{"compound": "CdPb3Te4", "space_group": "#166", "method": "GW (G₀W₀@r2SCAN)", "theoretical smallest direct gap [eV]": 1.238}
{"compound": "CdMg2S5Sn2", "space_group": "#160", "method": "GW (G₀W₀@HSE06)", "theoretical smallest direct gap [eV]": 1.351}
{"compound": "stannite CdCu2SiTe4", "system": "(110) in-plane biaxial strain of +1.2%", "method": "HSE06", "theoretical smallest direct gap [eV]": 1.206, "hole mass (harmonic mean over directions) [m_e]": 0.244, "energy relative to the unstrained cell [meV/atom]": 2.321, "mean in-plane stress, positive in tension [GPa]": 1.253}
{"compound": "Na2O4U", "space_group": "#55", "system": "shear strain of +3% between the [010] and [100] directions", "method": "HSE06", "theoretical smallest direct gap [eV]": 3.889, "hole mass (harmonic mean over directions) [m_e]": 3.209}
{"compound": "AsKO6Ti2", "space_group": "#38", "system": "at 6 GPa", "method": "WC", "theoretical smallest direct gap [eV]": 2.729}
{"compound": "C10H8Br2Cl2N2Pt", "space_group": "P-1", "method": "LDA", "theoretical smallest direct gap [eV]": 1.931}
{"compound": "AuS3SnY", "space_group": "#63", "method": "WC", "theoretical smallest direct gap [eV]": 0.934}
{"compound": "ordered Si0.5Sn0.5", "space_group": "#186", "method": "B3PW91", "theoretical smallest direct gap [eV]": 1.204}